Calculated properties

At the r2SCAN+U and HSE06 level, Co-1212 (Sr2YCu2CoO7) (remark: signs depend on the cell's orientation) shows a piezoelectric strain coefficient (d15) of 4.1 pC/N, a piezoelectric strain coefficient (d24) of 1.1 pC/N, a piezoelectric strain coefficient (d31) of 2.3 pC/N, a piezoelectric strain coefficient (d32) of 0.0 pC/N and a piezoelectric strain coefficient (d33) of -2.4 pC/N. At the r2SCAN+U and HSE06 level, Fe1 Li1 O10 Se4 (No. 30) (remark: signs depend on the cell's orientation) shows a piezoelectric strain coefficient (d15) of 0.5 pC/N, a piezoelectric strain coefficient (d24) of -0.3 pC/N, a piezoelectric strain coefficient (d31) of 2.3 pC/N, a piezoelectric strain coefficient (d32) of 0.4 pC/N and a piezoelectric strain coefficient (d33) of -0.1 pC/N. According to DFT (r2SCAN), In4Sn3O12 (P1) (remark: signs depend on the cell's orientation) has a piezoelectric strain coefficient (d31) of 2.6 pC/N, a piezoelectric strain coefficient (d32) of 0.0 pC/N, a piezoelectric strain coefficient (d33) of -5.1 pC/N, a piezoelectric strain coefficient (d34) of 8.4 pC/N, a piezoelectric strain coefficient (d35) of 2.5 pC/N and a piezoelectric strain coefficient (d36) of -0.3 pC/N. When BiFeO3 (R3c) is measured, the piezoelectric coefficient d33 is 50 pC/N (approximate typical value). According to PBEsol+U, rhombohedral BiFeO3 (remark: signs depend on the cell's orientation) has a piezoelectric strain coefficient (d15) of 75.5 pC/N, a piezoelectric strain coefficient (d22) of 25.4 pC/N, a piezoelectric strain coefficient (d31) of 3.3 pC/N and a piezoelectric strain coefficient (d33) of 15.8 pC/N. At the DFT (r2SCAN) level, Al5 C3 N1 (No. 186) (remark: signs depend on the cell's orientation) shows a piezoelectric strain coefficient (d15) of 0.1 pC/N, a piezoelectric strain coefficient (d31) of 0.3 pC/N and a piezoelectric strain coefficient (d33) of -1.3 pC/N. According to DFT (r2SCAN), Ag1 O13 P4 Ta1 (No. 19) (remark: signs depend on the cell's orientation) has a piezoelectric strain coefficient (d14) of -7.4 pC/N, a piezoelectric strain coefficient (d25) of -1.1 pC/N and a piezoelectric strain coefficient (d36) of -3.4 pC/N. According to r2SCAN+rVV10 and r2SCAN, Ag2HgSnS4 (Pmn21) (remark: signs depend on the cell's orientation) has a piezoelectric strain coefficient (d15) of 32.5 pC/N, a piezoelectric strain coefficient (d24) of 25.8 pC/N, a piezoelectric strain coefficient (d31) of 2.1 pC/N, a piezoelectric strain coefficient (d32) of 14.1 pC/N and a piezoelectric strain coefficient (d33) of -15.1 pC/N. At the r2SCAN+rVV10 and r2SCAN level, Ag2 In2 Se6 Si1 (No. 9) (remark: signs depend on the cell's orientation) shows a piezoelectric strain coefficient (d11) of 1.8 pC/N, a piezoelectric strain coefficient (d12) of -0.6 pC/N, a piezoelectric strain coefficient (d13) of -2.5 pC/N, a piezoelectric strain coefficient (d15) of 0.1 pC/N, a piezoelectric strain coefficient (d24) of 5.1 pC/N and a piezoelectric strain coefficient (d26) of -6.0 pC/N. At the DFT (r2SCAN) level, Mg2ZnO3 (Cmc21) (remark: signs depend on the cell's orientation) shows a piezoelectric strain coefficient (d15) of -8.6 pC/N, a piezoelectric strain coefficient (d24) of -8.4 pC/N, a piezoelectric strain coefficient (d31) of -7.8 pC/N, a piezoelectric strain coefficient (d32) of -7.9 pC/N and a piezoelectric strain coefficient (d33) of 18.1 pC/N. According to DFT (r2SCAN), Bi2 Mg1 O6 Ti1 (No. 1) (remark: signs depend on the cell's orientation) has a piezoelectric strain coefficient (d31) of -14.6 pC/N, a piezoelectric strain coefficient (d32) of -16.3 pC/N, a piezoelectric strain coefficient (d33) of 55.7 pC/N, a piezoelectric strain coefficient (d34) of -20.1 pC/N, a piezoelectric strain coefficient (d35) of 4.1 pC/N and a piezoelectric strain coefficient (d36) of 1.5 pC/N. According to r2SCAN+U+rVV10 and HSE06, Fe3(SO4)2(OH)5·2H2O (No. 1) (remark: signs depend on the cell's orientation) has a piezoelectric strain coefficient (d31) of 0.9 pC/N, a piezoelectric strain coefficient (d32) of 0.7 pC/N, a piezoelectric strain coefficient (d33) of 3.4 pC/N, a piezoelectric strain coefficient (d34) of 1.2 pC/N, a piezoelectric strain coefficient (d35) of 7.5 pC/N and a piezoelectric strain coefficient (d36) of 1.0 pC/N. At the r2SCAN+U and PBEsol+U level, Fe1 Ir1 O6 Sr1 (No. 149) (remark: signs depend on the cell's orientation) shows a piezoelectric strain coefficient (d14) of -17.3 pC/N and a piezoelectric strain coefficient (d22) of -5.9 pC/N. At the r2SCAN+rVV10 and r2SCAN level, Ag6 S8 Ta1 V1 (No. 115) (remark: signs depend on the cell's orientation) shows a piezoelectric strain coefficient (d15) of -7.8 pC/N and a piezoelectric strain coefficient (d31) of -4.0 pC/N. According to PBEsol+U, MnRhSnO6 (P42nm) (remark: signs depend on the cell's orientation) has a piezoelectric strain coefficient (d15) of 0.5 pC/N, a piezoelectric strain coefficient (d31) of 0.2 pC/N and a piezoelectric strain coefficient (d33) of -0.2 pC/N. According to DFT (r2SCAN), Cl1 O3 Rb1 (No. 160) (remark: signs depend on the cell's orientation) has a piezoelectric strain coefficient (d15) of -9.0 pC/N, a piezoelectric strain coefficient (d22) of 2.3 pC/N, a piezoelectric strain coefficient (d31) of 4.6 pC/N and a piezoelectric strain coefficient (d33) of -23.1 pC/N. At the r2SCAN+rVV10 and r2SCAN level, Ba4 Ga4 Se12 Sn1 (No. 114) (remark: signs depend on the cell's orientation) shows a piezoelectric strain coefficient (d14) of 2.1 pC/N and a piezoelectric strain coefficient (d36) of -7.8 pC/N.